MoAs<sub>2</sub>O<sub>7</sub> (space group P2<sub>1</sub>/c, No. 14)
functional: r2SCAN+D4
remark: without LO-TO splitting
top zone-centre optical mode: 1027 cm⁻¹

ScMo<sub>2</sub>O<sub>6</sub> (space group P2<sub>1</sub>/c, No. 14)
functional: HSE06
remark: without LO-TO splitting
top zone-centre optical mode: 817 cm⁻¹

johachidolite CaAlB<sub>3</sub>O<sub>7</sub>
functional: r²SCAN
remark: without LO-TO splitting
top zone-centre optical mode: 1242 cm⁻¹

Sr<sub>3</sub>CaO<sub>4</sub> (space group Pm-3m, No. 221)
functional: PBE0
remark: without LO-TO splitting
top zone-centre optical mode: 351 cm⁻¹